First-principles data

Within r2SCAN, monoclinic TiHfO4 (P2/c) is found to have a Ti-site bond length averaged over the 6 nearest neighbours of 1.973 Å.
monoclinic TiGe3O8 (C2/m) was studied in r2SCAN, where its Ti-site bond length averaged over the 6 nearest neighbours equals 1.947 Å.